Calculated properties

Crystal	System	Method	Remark	Result
ligand redistribution ScBr<sub>3</sub>(g) + AlI<sub>3</sub>(g) → ScBr<sub>2</sub>I(g) + AlBrI<sub>2</sub>(g)	-	ωB97M-V//ωB97X-D3(BJ)	not checked against measurements	ΔH of reaction at 298 K 2.8 kJ/mol; ΔG of reaction at 100 °C and 1 bar -4.0 kJ/mol; ΔG of reaction at 200 °C and 1 bar -5.9 kJ/mol; ΔG of reaction at 300 °C and 1 bar -7.8 kJ/mol; ΔG of reaction at 400 °C and 1 bar -9.6 kJ/mol
the gas-phase reaction NiI2 + H2 → NiHI + HI	-	PBE0-D3(BJ)	not checked against measurements	enthalpy change of the reaction at 298 K 156.3 kJ/mol; entropy of reaction, ΔS<sub>rxn</sub> (T = 298 K, P = 1 bar) 45 J/(mol K)
gas-phase reaction Si(OMe)3(OtBu) → Si(OH)(OMe)3 + Me2C=CH2	-	PBE0-D3(BJ)	not checked against measurements	enthalpy change of the reaction at 298 K 66.8 kJ/mol; entropy of reaction, ΔS<sub>rxn</sub> (T = 298 K, P = 1 bar) 191 J/(mol K)
homogeneous gas reaction in which Ni(CO)<sub>3</sub> oxidatively adds CH<sub>4</sub> to afford NiH(CH<sub>3</sub>)(CO)<sub>3</sub>	-	PW6B95-D3(BJ)//ωB97X-D3(BJ)	the same calculation in ωB97M-V missed its lab check on transition metals' reaction enthalpies; a species has a lower, rearranged form; the path may end in a higher isomer of the product	ΔH of reaction at 298 K 145.0 kJ/mol
the gas-phase reaction BaCp2 + H2O → BaCp(OH) + CpH	-	PBE0-D3(BJ)	not checked against measurements	enthalpy change of the reaction at 298 K 68.7 kJ/mol; entropy of reaction, ΔS<sub>rxn</sub> (T = 298 K, P = 1 bar) 33 J/(mol K)
the gas-phase reaction Y(NEt2)3 + NH3 → Y(NH2)(NEt2)2 + HNEt2	-	CCSD(T)//PBE0-D3(BJ)	not checked against measurements	enthalpy change of the reaction at 298 K 12.0 kJ/mol
gas-phase reaction Cu(dmap) + H2O → Cu(OH) + Hdmap	dmap: 1-dimethylamino-2-propoxo	ωB97M(2)//PBE0-D3(BJ)	not checked against measurements	enthalpy change of the reaction at 298 K 59.5 kJ/mol
gas-phase reaction MoBr4 → MoBr3 + Br	-	ωB97M(2)//PBE0-D3(BJ)	not checked against measurements	molar reaction enthalpy at 298 K 282.0 kJ/mol
gas-phase reaction Al(iPr-amd)(C2H5)2 → Al(CH3CH(CH3)NC(CH2)NCH(CH3)CH3)(C2H5) + C2H6	iPr-amd: N,N'-diisopropylacetamidinate	CCSD(T)//PBE0-D3(BJ)	not checked against measurements	molar reaction enthalpy at 298 K 134.9 kJ/mol
ligand redistribution WF<sub>6</sub>(g) + BCl<sub>3</sub>(g) → WClF<sub>5</sub>(g) + BCl<sub>2</sub>F(g)	-	PBE0-D3(BJ)//ωB97X-D3(BJ)	not checked against measurements	ΔH of reaction at 298 K -22.8 kJ/mol
gas-phase reaction NiHF → Ni + HF	-	CCSD(T)//PBE0-D3(BJ)	not checked against measurements; a ground state's spin is unsure; a large T1 diagnostic	enthalpy change of the reaction at 298 K 126.0 kJ/mol
the gas-phase reaction MoBr3 → MoBr2 + Br	-	RPBE//PBE0-D3(BJ)	not checked against measurements	molar reaction enthalpy at 298 K 315.1 kJ/mol